With hybrid DFT (HSE06), we obtain for Ag on Zn's site next to interstitial Li in wurtzite ZnO [P63mc] (charge +1, spin 1/2, about Cs symmetry, nucleus: Zn with 4 O at 1.94 to 2.03 Å, 2.79 Å from the atom with the most spin) a CQ(⁶⁷Zn) of 11.5 MHz, an asymmetry parameter of the electric-field-gradient (EFG) tensor of 0.72, a net spin within the atom's Voronoi cell of 0.008 electrons, an integrated s spin density inside the atomic PAW sphere of -0.003 electrons, a PAW-sphere p spin population of the atom of -0.002 electrons and a d-projected spin magnetization within the atom's PAW sphere of 0.011 electrons.